Computed values

1. RbLiH$_{2}$Cl$_{4}$ (space group I222, no. 23): HSE06 formation energy per atom -1.25 eV/atom